Within DFT (r2SCAN), an O atom (bonded to 2 Ga and 2 Zn; 2.82 Å from the defect) at an O vacancy (charge +2; the missing O was bonded to 1 Ga and 2 Zn; nearest metals Ga at 2.0 Å, Zn at 2.1 Å, Zn at 2.7 Å, Ga at 3.1 Å and Ga at 3.1 Å) in amorphous InGaZnO4 quenched at 3 K/ps (remark: such values missed their lab check; a learned potential made the glass; the structure isn't a minimum in HSE06; includes a lasting rearrangement of the glass) is found to have a ¹⁷O NMR quadrupolar coupling parameter C_Q of -2.71 MHz and an electric field gradient asymmetry parameter of 0.47.